Simulation summary

## monoclinic HfO2 (P21/c) alloyed with Sc and Nb at 3.12% and 3.12% of the metal sites, respectively, zero stress, one Hf30ScNbO64 special quasirandom structure (SQS)
r2SCAN+rVV10 results
CN_eff(Sc): 6.6
mean bond length around Sc: 2.149 Å
CN_eff(Hf): 6.7
mean bond length around Hf: 2.125 Å
CN_eff(Nb): 6.5
mean bond length around Nb: 2.041 Å